Simulation summary

MnSb2O6 (P-31m) | r²SCAN | magnetisation μ_0M computed with the r²SCAN functional 0.00 T
gamma-NaFeO2 | r²SCAN | magnetisation μ_0M computed with the r²SCAN functional 0.00 T
FeOsCl8 (P2/c) | r²SCAN | magnetisation μ_0M computed with the r²SCAN functional 0.00 T
Sr2FeOsO6 (P4/mmm) | r²SCAN | magnetisation μ_0M computed with the r²SCAN functional 0.00 T
CrWF6 (P312) | r²SCAN | magnetisation μ_0M computed with the r²SCAN functional 0.00 T
MnUO4 (Imma) | r²SCAN | magnetisation μ_0M computed with the r²SCAN functional 0.75 T | (BH)max upper limit (r2SCAN, self-consistent) 111 kJ/m³
Rb2MnICl3 (I4mm) | r²SCAN | magnetisation μ_0M computed with the r²SCAN functional 0.00 T
ScWF6 (P4/m) | r²SCAN | magnetisation μ_0M computed with the r²SCAN functional 0.00 T
Rb3CrI5Cl (Amm2) | r²SCAN | magnetisation μ_0M computed with the r²SCAN functional 0.00 T
OsSBr7 (P1) | r²SCAN | magnetisation μ_0M computed with the r²SCAN functional 0.00 T
hexagonal Laves phase Mn2Co3Ge (P63/mmc) | r²SCAN | magnetisation μ_0M computed with the r²SCAN functional 1.95 T
CrCl3 (P63/mcm) | r²SCAN | magnetisation μ_0M computed with the r²SCAN functional 0.00 T